Calculations on rhombohedral CsSmS₂ (space group R-3m) with r²SCAN+rVV10 (remark: 4f moments left out) yield a total magnetic moment per atom of 0.00 μB/atom.
With r2SCAN, we obtain for tetragonal CsInO₂ (space group I-42d) a total magnetic moment per atom of 0.00 μB/atom.
With r2SCAN, we obtain for trigonal LiThCu₂P₂ (space group P-3m1) a total magnetic moment per atom of 0.00 μB/atom.
With r2SCAN, we obtain for tetragonal Lu₄Pd₃ (space group I4/mmm) a total magnetic moment per atom of 0.00 μB/atom.
With r2SCAN, we obtain for La3Mg3Ni2Au (space group P-62m) a total magnetic moment per atom of 0.00 μB/atom.
With r²SCAN+rVV10, we obtain for hexagonal AgRhO₂ (space group P6₃/mmc) a total magnetic moment per atom of 0.00 μB/atom.
Calculations on Ba2H3Br (space group P-3m1) with r2SCAN yield a total magnetic moment per atom of 0.00 μB/atom.
Calculations on rhombohedral Zr₂Sn₂C (space group R-3m) with r2SCAN yield a total magnetic moment per atom of 0.00 μB/atom.
Calculations on CuIn2Se3I (space group Cm) with HSE06+D3 yield a total magnetic moment per atom of 0.00 μB/atom.
Calculations on orthorhombic YScAu (space group Pnma) with r2SCAN yield a total magnetic moment per atom of 0.00 μB/atom.
With r2SCAN, we obtain for Ag6TlPo4 (space group I4/mmm) a total magnetic moment per atom of 0.00 μB/atom.
With r²SCAN+rVV10, we obtain for tetragonal potassium azide a total magnetic moment per atom of 0.00 μB/atom.
With r²SCAN+rVV10, we obtain for tetragonal Pb₄O₃IF (space group P4₂/mnm) a total magnetic moment per atom of 0.00 μB/atom.
With PBE, we obtain for tetragonal KRh₂P₂ (space group I4/mmm) a total magnetic moment per atom of 0.00 μB/atom.
With r²SCAN+rVV10, we obtain for cubic TaIrGe (space group F-43m) a total magnetic moment per atom of 0.00 μB/atom.
With BEEF-vdW, we obtain for orthorhombic sodium cuprate(III) (space group Cmcm) a total magnetic moment per atom of 0.00 μB/atom.